Calculations on GaAlSeS [P3m1] ((0001) plane strained biaxially by +2.4%, remaining dimensions unchanged) with PBE+D3(BJ) (remark: without LO-TO splitting) yield a highest phonon wavenumber at q = 0 (without LO–TO splitting) of 460 cm⁻¹.
Calculations on In3GaAl2N6 [P3m1] with PET-OMat-S (machine-learned potential) (remark: without LO-TO splitting) yield a highest phonon wavenumber at q = 0 (without LO–TO splitting) of 741 cm⁻¹.